At the RPBE//r2SCAN+rVV10 level, the reaction Cu(SMe2)* + SMe2(g) → Cu(SMe2)2* at a top Cu atom (originally bonded to 4 Cl) on CuCl2(001) (1.67 nm² cell) (remark: not checked against measurements; a lower magnetic state may exist; a state may be metastable; its electronic state is in doubt) shows a ligand-uptake reaction energy of 0.07 eV.
At the HSE06-D3(BJ)//r2SCAN+rVV10 level, the reaction Mg* + SMe2(g) → Mg(SMe2)* at a top Mg atom (originally bonded to 5 Cl) on MgCl2(10-14) (1.56 nm² cell) (remark: not checked against measurements) shows a ligand-uptake reaction energy of -0.96 eV.
According to RPBE//r2SCAN+rVV10, the reaction Ca(NMe2)* + F* + Ga(NMe2)3(g) → Ca(NMe2)2* + GaF(NMe2)2(g) at a top Ca atom (originally bonded to 7 F) on CaF2(111) surface (in-plane supercell area: 1.52 nm2) (remark: not checked against measurements; a state may be metastable) has a ligand-uptake reaction energy of 1.84 eV.
At the RPBE//r2SCAN+rVV10 level, the reaction Hf(OCH3)3* + F* + CH3OH(g) → Hf(OCH3)4* + HF(g) at a top Hf atom (originally bonded to 6 F; already out on the surface, 6.3 Å from its lattice site) on fluorinated monoclinic HfO2(-111), with 18.3 F per nm² (in a rebuilt form of the surface, 1.31 nm² cell) (remark: not checked against measurements; includes a rearrangement of the surface; the surface has many rebuilt forms, and lower ones may exist; the surface is metastable, as it has a lower form) shows a ligand-uptake reaction energy of 0.76 eV.
According to RPBE//r2SCAN+rVV10, the reaction Al(dmae)2* + F* + Hdmae(g) → Al(dmae)3* + HF(g) (dmae = 2-dimethylaminoethoxide) at a top Al atom (originally bonded to 6 F) on (01-12) surface of α-AlF3 at its hexacoordinate site (in-plane supercell area: 1.92 nm2) (remark: not checked against measurements; a state may be metastable; crowded by its periodic images) has a ligand-uptake reaction energy of 1.18 eV.
At the r2SCAN+rVV10 level, the reaction In* + en(g) → In(en)* (en = ethylenediamine) at a top In atom (originally bonded to 3 O and 3 F) on fluorinated In2O3(111) surface of the bixbyite phase at a F coverage of 3.4 nm⁻² (in-plane supercell area: 1.78 nm2) (remark: not checked against measurements) shows a ligand-uptake reaction energy of -1.65 eV.
According to rev-vdW-DF2//r2SCAN+rVV10, the reaction In* + THF(g) → In(THF)* at a top In atom (originally bonded to 6 F) on InF3(01-12) (1.17 nm² cell) (remark: not checked against measurements) has a ligand-uptake reaction energy of -0.95 eV.
According to RPBE//r2SCAN+rVV10, the reaction ZrI* + F* + SiI4(g) → ZrI2* + SiFI3(g) at a top Zr atom (originally bonded to 6 F) on amorphous ZrF4 (1.39 nm² cell) (remark: not checked against measurements; one site of one small amorphous model) has a ligand-uptake reaction energy of 0.65 eV.